DFT results

ZrWO4 in Pc was studied in rSCAN (remark: doubtful: it includes the strain energy of another functional's geometry), where its ΔHf equals -2.76 eV per atom. Within r2SCAN+rVV10, CuAu2Zn3 in P4/mmm is found to have a ΔHf of -0.18 eV per atom. Within MS1, As2OSeS in P1 is found to have a ΔHf of -0.47 eV per atom. Within DFT (r2SCAN), Ga3B2As5 in R3m is found to have a ΔHf of -0.12 eV per atom. Cu2GeS2Te in Imm2 was studied in DFT-PBEsol, where its ΔHf equals -0.25 eV per atom. Ti2TaAl3 in P2/m was studied in MS1, where its ΔHf equals -0.37 eV per atom. Within vdW-DF2, HgZn3SSe3 in P3m1 (remark: doubtful: it includes the strain energy of another functional's geometry) is found to have a ΔHf of -0.60 eV per atom. Within hybrid DFT (HSE06), TiRhAl2 in P4mm (remark: doubtful: it includes the strain energy of another functional's geometry) is found to have a ΔHf of -0.69 eV per atom. ZrSSe in P63mc was studied in r2SCAN+D3(BJ), where its ΔHf equals -1.72 eV per atom. Within DFT (r2SCAN), titanium diselenide (TiSe2) in P21/c is found to have a ΔHf of -1.11 eV per atom. Nb4VN5 in Amm2 was studied in WC (remark: doubtful: it includes the strain energy of another functional's geometry), where its ΔHf equals -1.31 eV per atom. ScHfZr2N in P4/mmm was studied in DFT (r2SCAN), where its ΔHf equals -0.78 eV per atom. CdY2Ag in P4/mmm was studied in MS2, where its ΔHf equals -0.37 eV per atom. InSnI2Br in Cm was studied in DFT (r2SCAN), where its ΔHf equals -0.74 eV per atom. Within DFT (LDA), PbSnSeTe in P21/m is found to have a ΔHf of -0.37 eV per atom. Within hybrid DFT (HSE06), TaNbPt8 in P4/m is found to have a ΔHf of -0.66 eV per atom. Al3PAsSb in P3m1 was studied in DFT (r2SCAN), where its ΔHf equals -0.49 eV per atom. Ta2Hf2GeSi in P4mm was studied in r2SCAN+SOC, where its ΔHf equals -0.26 eV per atom. scandium tantalate (ScTaO4) in P21/c was studied in r2SCAN+rVV10 (remark: doubtful: it includes the strain energy of another functional's geometry), where its ΔHf equals -3.53 eV per atom. FeRh3Al2 in P4/mmm was studied in DFT-PBEsol, where its ΔHf equals -0.73 eV per atom. Within DFT (LDA), Ca2AsH in P-3m1 is found to have a ΔHf of -0.72 eV per atom. Cs2TeI4Cl2 in I4/mmm was studied in PET-MAD-S 1.6 (machine-learned potential), where its ΔHf equals -1.25 eV per atom. calcium scandate (CaSc2O4) in P21/m was studied in MACE-MPA-0 (machine-learned potential), where its ΔHf equals -3.48 eV per atom. Within DFT (r2SCAN), Cr5Al in P4/mmm (remark: doubtful) is found to have a ΔHf of -0.07 eV per atom.